Computed values

Task: estimate the r²SCAN shifted to the HSE06 gap result for Ru3CdBa4O12 in C2/m.
Answer: n∞ 2.42, optical dielectric constant 5.87, n(589 nm) 2.94, long-wavelength Δn 0.424, birefringence (λ = 589 nm) 1.273 and threshold energy for direct absorption of 1 per micrometer 1.80 eV

Task: estimate the DFT (r2SCAN) result for the Mössbauer signal from 119Sn nuclei in CrSn3P6O24 in R3.
Answer: mean IS (vs. CaSnO3 or SnO2) -0.34 mm/s

Task: estimate the DFT (r2SCAN) result for AlTi2N in P6_3/mmc.
Answer: average QTAIM charge of Ti 1.37 e, average QTAIM charge of Al -0.85 e and average QTAIM charge of N -1.88 e

Q: What does DFT (r2SCAN) give for GdScO3 in R-3?
A: The shear modulus is 66.0 GPa, the elastic modulus (E) is 174 GPa, the Poisson's ratio (μ) is 0.32, the density ρ is 6.22 g cm⁻³, the hydrostatic bulk modulus is 156 GPa and the universal anisotropy index A^U is 0.40.
Experimentally, GdScO3 (perovskite, Pnma) has a density of 6.638 g/cm³ (from unit-cell volume).

Q: What does r²SCAN+U give for ZnFeVO4 in C2/m?
A: The Fe local moment is 3.97 μ_B.

Q: What does r²SCAN shifted to the HSE06 gap give for PdNiSc2Sb2 in Pm?
A: The refractive index along the c axis at 589 nm is 4.55, the refractive index at 589 nm normal to the bc plane is 4.61 and the refractive index at 589 nm for light polarized along b is 4.60.

Task: estimate the DFT (r2SCAN) result for AmLi3O4 in I4/mmm.
Answer: formation enthalpy -2.37 eV per atom

Task: estimate the r²SCAN+rVV10 result for PbCs2As2S6 in P-3m1.
Answer: shortest As–S distance 2.24 Å, shortest Pb–S distance 2.70 Å and shortest Cs–S distance 3.64 Å

Q: What does DFT (r2SCAN) give for LaPd2Sn2 in P21/m?
A: The wavelength of the dip in R(λ) is 450 nm and the minimum reflectance of the dip is 31 %.

Task: estimate the r²SCAN+U result for Co2Fe3Sn(PO4)6 in P1.
Answer: magnitude of the Fe spin magnetic moment with spin-orbit coupling 3.98 μ_B and total spin magnetization with SOC 2.00 μB per formula unit

Task: estimate the DFT (r2SCAN) result for Zn2YGe in P4/mmm.
Answer: volume per atom 18.6 Å³/atom

Task: estimate the DFT (r2SCAN) result for YbAgO2 in R-3m.
Answer: shear modulus 30.9 GPa, elastic modulus (E) 85.3 GPa, Poisson's ratio (μ) 0.38, density ρ 8.23 g cm⁻³, hydrostatic bulk modulus 116 GPa and universal anisotropy index A^U 7.5

Task: estimate the DFT (r2SCAN) result for Pd2La3Si2N3 in I4/mmm.
Answer: shear modulus 62.9 GPa, elastic modulus (E) 164 GPa, Poisson's ratio (μ) 0.30, density ρ 7.04 g cm⁻³, hydrostatic bulk modulus 135 GPa and universal anisotropy index A^U 0.41

Task: estimate the DFT (r2SCAN) result for ZnNi4La in Cmmm.
Answer: Drude plasma frequency 4.16 eV, Fermi-surface rms average of vF 3.88 ×10⁵ m/s, interconnect figure of merit ρλ 11.6 ×10⁻¹⁶ Ω m², ωp,min 3.93 eV, maximum Drude plasma frequency 4.47 eV and ρ × λ (best axis) 10.1 ×10⁻¹⁶ Ω m²

Task: estimate the r²SCAN+rVV10 result for TiCs2I2Cl4 in I4/mmm.
Answer: energy above the convex hull 12 meV/atom, cohesive energy (E_coh) 3.55 eV per atom, density ρ 3.93 g cm⁻³ and energy of formation including the spin-orbit interaction -1.918 eV per atom

Task: estimate the r²SCAN+U result for Cr2Al3Y3O12 in Ia-3d.
Answer: energy above the convex hull 0.0 meV/atom and density ρ 4.78 g cm⁻³